First-principles data

Within WC, lithium incorporated on the mercury sublattice in Ga2HgSe3Te (P1) (1 in 5) (remark: doubtful: it includes the strain energy of another functional's geometry) is found to have a ΔE_sub of -0.69 eV.